A Cl atom (bonded to Si of the surface) of reacted HCl (split into Cl (on Si) and H (on Si)) on bare 2×2 adatom–rest-atom reconstructed (111) face of Si (coverage 0.65 per nm²) was studied in HSE06 ΔSCF on r2SCAN+rVV10 geometries (remark: not checked against measurements; the real surface's full reconstruction is left out; other products may be lower), where its Cl 2p3/2 binding energy shift relative to Cl bonded to H in gas-phase HCl equals -3.68 eV.
Within LAK on r2SCAN geometries, an O atom (bonded to 2 In and 1 Ga; 3.16 Å from the defect) at an O vacancy holding one H (charge +1; as H on metal; the missing O was bonded to 3 In and 1 Ga; nearest metals In at 2.1 Å, In at 2.3 Å, In at 2.3 Å, Ga at 2.4 Å and Ga at 3.7 Å) in amorphous In-Ga-Zn oxide (In:Ga:Zn = 3:2:1) (remark: such values missed their lab check; a learned potential made the glass) is found to have a NQCC C_Q for ¹⁷O of 4.63 MHz.
BH3 adsorbed on Rh(211) precovered with 1.7 acac per nm² (1.78 nm² cell, acac: acetylacetonate) was studied in optB88-vdW//rev-vdW-DF2 (remark: the same calculation in rev-vdW-DF2 missed its lab check on clean surfaces; the clean surface's cell may differ in width), where its ΔE_ads relative to the clean surface (positive = weaker adsorption) equals 0.01 eV.
the reaction Cu(hfac)(cod)(g) + Al(CH3CH(CH2)CH3)3(g) → CuAl(s) + cod(g) + 1/3 CH3C(CH2)CH3(g) + 14/3 CH2CCH2(g) + 5/3 CO(g) + 1/3 H2O(g) + 6 HF(g) (cod: 1,5-cyclooctadiene, hfac: hexafluoroacetylacetonate) was studied in RPBE//rev-vdW-DF2 (remark: this method missed its lab check, putting depositions too far uphill), where its reaction energy (electronic) equals 6.69 eV, its thermodynamic driving force as ΔG of reaction at 200 °C, each gas at 1 bar equals -3.37 eV, its thermodynamic driving force as ΔG of reaction at 300 °C, each gas at 1 bar equals -5.26 eV and its thermodynamic driving force as ΔG of reaction at 400 °C, each gas at 1 bar equals -7.14 eV.
Within RPBE//rev-vdW-DF2, the reaction H2* → 2 H* on Al/Rh-terminated RhAl(110) precovered with 6.9 Cl per nm² (1.01 nm² cell) is found to have an activation barrier relative to the adsorbed reactant of 0.08 eV, a reverse barrier referenced to the products adsorbed separately of 0.30 eV and an ETS(covered) − ETS(clean), both relative to the gas phase of 0.22 eV.
α-In2Se3-type AlInSSe2 monolayer, atomic planes Se/Al/S/In/Se from bottom to top (relaxed from a polar start, fourfold metal below and sixfold above) was studied in r²SCAN (remark: not checked against measurements), where its Ev vs. top-surface vacuum level equals -6.492 eV and its conduction-band minimum (CBM) measured from the upper-surface vacuum level equals -4.824 eV.
Within LC-ωPBE-D3(BJ)/SMD//B3LYP-D4, the aqueous oxidation of the Ge-Si bond of Ge(SiH3)(OH)2-SiH3 (a cluster model of SiGe) by HO2⁻ (2 further explicit waters, etchant at 1 mol/L, multistep oxidation) (remark: this method missed its lab check; ωB97M-V's barriers for Ge and SiGe are far above those from measured etch rates) is found to have an effective activation Gibbs energy at 25 °C (maximum rise above the lowest preceding minimum, reactants and off-path minima included) of 62.9 kJ/mol.
Within r2SCAN on HSE06 geometries, a tantalum dopant on a hafnium site neighboring an aluminum dopant on a hafnium site in baddeleyite-type hafnium dioxide (charge -1, spin 1/2, about C1 symmetry, nucleus: O with 1 Al at 2.10 Å, 2 Hf at 2.15 to 2.36 Å and 1 Ta at 2.23 Å, 2.23 Å from the atom with the most spin) (remark: in a test radical the isotropic part was over 25% off the all-electron value) is found to have an isotropic hyperfine parameter a for ¹⁷O of -3.19 MHz and a ¹⁷O anisotropic HFCC A_aniso (A∥ = A_iso + 2A_aniso) of -3.34 MHz.
Within r2SCAN with HSE06 band edges, a carbon dopant on a silicon site in zircon (ZrSiO4) (remark: a further charge may be stable) is found to have a highest stable charge state of 2 e and a q_min (lowest stable charge state) of 0.00 e.
A surface F atom (bonded to Si, and to Al of the adsorbate; level with the adsorbate-free surface's top heavy atom) beside intact adsorbed AlMe2Cl on β-Si3N4(0001) with 6.0 F and 6.0 NH per nm² (coverage 0.67 per nm²) was studied in r2SCAN ΔSCF on r2SCAN+rVV10 geometries (remark: its lab check passed, but had no case like this), where its EB(F 1s) (adsorbate-free surface E_vac = 0, calibrated to one experimental line) equals 693.00 eV.
the NH3* + F* → NH2* + HF* reaction on the θ phase of CuAl2, (101) surface, Al/Cu-terminated was studied in harmonic transition-state theory on optB88-vdW//rev-vdW-DF2 (remark: the same calculation in rev-vdW-DF2 missed its lab check on barriers; a lower minimum lies just before the saddle), where its lg(kf/s⁻¹) at 200 °C, site-normalised, unit coverages equals -1.3, its lg(kf/s⁻¹) at 300 °C, site-normalised, unit coverages equals 1.1 and its lg(kf/s⁻¹) at 400 °C, site-normalised, unit coverages equals 2.8.
Within PBEsol ΔSCF on r2SCAN+rVV10 geometries, a surface Y atom (bonded to 5 O, and to O of the adsorbate; 1.5 Å below the adsorbate-free surface's top heavy atom; one of 2 alike) beside reacted acetic acid (split into C2H3O2 (on Y) and H (on O)) on hydroxylated bixbyite Y2O3(111) substrate with 3.1 × 10¹⁴ bridging OH groups/cm² (coverage 0.52 per nm²) (remark: its lab check passed, but had no case like this; its calibration, in a metal, may not carry over; other products may be lower; less sure for a transition metal in a compound) is found to have an EB(Y 3d5/2) (adsorbate-free surface E_vac = 0, calibrated to one experimental line) of 160.37 eV.